Simulation summary

With DFT-r2SCAN, we obtain for Fe3MnTa4 (P4/mmm) an avg. Bader charge (Ta) of 0.81 e, an avg. Bader charge (Mn) of -0.73 e and an avg. Bader charge (Fe) of -0.84 e.